When Pd at the Ru position (Pd$_{Ru}$) in Ir$_{3}$RuCa$_{2}$Si$_{4}$ (space group P$\bar{4}$m2) (1 in 4) is calculated with LDA, the density of states within about 0.4 eV of the Fermi level is 0.461 states/eV per atom.

When the (10$\bar{1}$0) facet of SnIn$_{5}$ (space group R32) (8.2 Å film) is calculated with HSE06, the work function is 3.94 eV.

When the (311) facet of La$_{3}$Sb (space group Pm$\bar{3}$m) (8.9 Å film) is calculated with r2SCAN, the mean distance to the nearest neighbour is 3.301 Å, the distance between the film's outermost nuclei is 7.972 Å and the shortest distance between two atoms is 3.191 Å.

We ran r2SCAN+SOC on the (100) facet of Zn$_{2}$Cu$_{4}$Y (space group I4/mmm) (6.4 Å film) and found that its work function is 4.17 eV.